Computed values

VGaO4 (No. 63) by DFT-PBEsol => bulk elastic modulus 103 GPa
ZnPdZr4 (No. 123) by DFT-PBEsol => bulk elastic modulus 120 GPa
PtTa5 (No. 65) by PET-OMat-S (machine-learned potential) => bulk elastic modulus 204 GPa
MgHg3S2Te2 (Amm2) by DFT-PBEsol => bulk elastic modulus 48 GPa
Cs3Au2Cl (Immm) by MACE-MPA-0+D3(BJ) (machine-learned potential) => bulk elastic modulus 12 GPa
ZnPt2Rh (No. 65) by DFT-PBEsol => bulk elastic modulus 250 GPa
Hg3Zn3La2Si2 (No. 5) by DFT-PBEsol => bulk elastic modulus 85 GPa
LiZr5 (No. 123) by DFT-PBEsol => bulk elastic modulus 59 GPa